[r²SCAN] Nb₂Te₂S (P2₁/m, #11): compression modulus = 27 GPa
[r²SCAN] ScZn₂SbO₆ (R3, #146): compression modulus = 167 GPa